DFT results

We ran r2SCAN+U on SrLaMnSbO₆(010) (space group Pc) and found that its VBM depth below vacuum is 4.92 eV. We ran r2SCAN+rVV10 on the (100) surface of NO2 (space group P-1) and found that its VBM depth below vacuum is 6.66 eV. When VSiO₃(221̄) (space group C2/c) is calculated with r2SCAN+U, the VBM depth below vacuum is 4.37 eV. We ran r2SCAN+rVV10 on HgCdSe₂(110) (space group I4̄2d) and found that its VBM depth below vacuum is 5.73 eV. We ran r2SCAN on BiCr₂O₅(110) (space group P2₁2₁2₁) and found that its VBM depth below vacuum is 5.27 eV. We ran r2SCAN on NaBa₂B₁₇C(010) (space group Cm) and found that its VBM depth below vacuum is 4.77 eV. We ran r2SCAN on chalcopyrite BeSiAs₂(110) (space group I4̄2d) and found that its VBM depth below vacuum is 5.45 eV. We ran r2SCAN+U on the (01-12) surface of FeMoF6 (space group R-3) and found that its VBM depth below vacuum is 6.54 eV. We ran r2SCAN on AlPO₄(100) (space group Cmmm) and found that its VBM depth below vacuum is 7.73 eV. We ran r2SCAN on AlVO₄(100) (space group I4̄) and found that its VBM depth below vacuum is 8.40 eV. When the (001) surface of Mg2SiO4 (space group Pmma) is calculated with r2SCAN, the VBM depth below vacuum is 7.95 eV. When Mo₂O₅(001) (space group C2/m) is calculated with r2SCAN+U, the VBM depth below vacuum is 7.72 eV. When Ba₂BiSbO₆(111) (space group Fm3̄m) is calculated with r2SCAN, the VBM depth below vacuum is 3.54 eV. We ran r2SCAN on Sr₂₁Bi₈Br₁₈(100) (space group Fm3̄m) and found that its VBM depth below vacuum is 3.89 eV. When the (01-11) surface of hexagonal La2O3 (space group P-3m1) is calculated with r2SCAN, the VBM depth below vacuum is 5.01 eV. We ran r2SCAN+U on MnTeO₃(001) (space group Pnma) and found that its VBM depth below vacuum is 5.50 eV.